SrGa2B2O7 (Cmcm), (111) surface plane, a half layer of O termination above GaB, O, a half layer of O and O | r2SCAN | energy of filled surface states above the top of the valence band 1.09 eV | energy of the lowest unoccupied surface state below the CBM 0.14 eV | direction-averaged surface stress (tensile positive) -0.3 N/m
Ge5Si11 (P1), Al-on-Ge substitution (Al_Ge), 1a site at (0.49, 0.43, 0.69) | r2SCAN with HSE06 band edges | E(-/0) - E_VBM 0.03 eV | E_CBM - E(-/0) 1.05 eV
Hf2GaN (R-3m), (0001) surface plane, Hf termination above N and, on the other side, Ga termination above Hf | r2SCAN | averaged surface energy E_surf 2.14 J/m2 | mean direction-averaged surface stress (tensile positive) 1.8 N/m
Cs2KCoF6 (Immm), (110) surface plane, a half layer of Cs termination above F | r2SCAN+U | outward relaxation of surface Cs atoms relative to the slab center -0.32 Å
Zn2TeSe (R3m), Te vacancy defect (Vac_Te) | r2SCAN+rVV10 with HSE06 band edges | zero-phonon line energy E_ZPL for capture of a hole by the defect with charge -2 1.29 eV | reorganisation energy λ for hole capture by a centre of charge -2 0.32 eV | mean energy of the phonons coupled to hole capture by a centre of charge -2 19 meV | lower limit on the Huang–Rhys factor for hole capture by a center of charge -2 16.5 | classical activation barrier to radiationless hole capture at a centre of charge -2 0.74 eV | luminescence peak if a centre of charge -2 captures a hole radiatively 0.97 eV
GaAl3O6 (P-1), Si-on-Ga substitution (Si_Ga) | r2SCAN with HSE06 band edges (remark: further charges may be stable) | unpaired-electron count n_unp at a net charge of +1 0.00 | unpaired-electron count n_unp at a net charge of 0 1
Sr8PtSi2O14 (C2), Pt vacancy defect (Vac_Pt), growth conditions most conducive to defect formation | r2SCAN with HSE06 band edges (remark: further charges may be stable) | formation energy with the Fermi level at midgap 2.41 eV
Ca5Sn2As6 (Pbam), (100) surface plane, a half layer of Ca termination above As, from the bulk band edges | HSE06 | E_vac − E_CBM 2.5 eV